Computed values

* O vacancy with added 2 H near the interface of orthorhombic Hf0.5Zr0.5O2(100) on amorphous SiO2, 0.3 Å into the orthorhombic Hf0.5Zr0.5O2 from interface 1: HISS (remark: one site in one model; the same calculation in HSE06 missed its lab check) E_t − E_V (+2/0, o-Hf0.5Zr0.5O2) 4.50 eV, E_t − E_V (0/-2, o-Hf0.5Zr0.5O2) 5.79 eV
* near-interface H interstitial in the o-Hf0.5Zr0.5O2(100)/a-Al2O3 stack, 2.5 Å into the amorphous Al2O3 from interface 2, bonded to 1 O at charge +1, bonded to 2 Al at charge -1: hybrid DFT (HSE06) (remark: one site in one model; this method missed its lab check) E_t − E_V (+1/-1, o-Hf0.5Zr0.5O2) 3.94 eV, transition level below conduction band of orthorhombic Hf0.5Zr0.5O2 (+1/-1) 1.62 eV, ε(+1/-1) − E_VBM, a-Al2O3 3.56 eV, CTL (+1/-1) depth below the a-Al2O3 CBM 1.88 eV